Simulation summary

Q: What does r2SCAN+rVV10 give for potassium indium bromide (K3InBr6) (P21/c)?
A: The band center ε_4p − E_VBM of occupied Br states is -0.87 eV.

Q: What does r2SCAN+U give for silver plutonium tin chloride (AgPuSnCl6) (P-31c)?
A: The band center ε_5s − E_VBM of occupied Sn states is -4.97 eV, the tin 5p occupation number per atom is 1.2, the chlorine 3p occupation number per atom is 5.4 and the band center ε_3p − E_VBM of occupied Cl states is -2.98 eV.